Calculated properties

| Crystal | Space group | System | Functional | Calculated band gap [eV] |
|---|---|---|---|---|
| monoclinic PdIrCo2 | P21/m | - | vdW-DF-C09 | 0.0 |
| hexagonal Ag2BaGe3 | P6/mmm | - | HSE | 0.0 |
| ZrTi2Zn3 | P4/mmm | - | HSE | 0.0 |
| orthorhombic Pt2La3Ge2 | Immm | at the lattice parameters of La3Ni2Ge2 | HSE | 0.0 |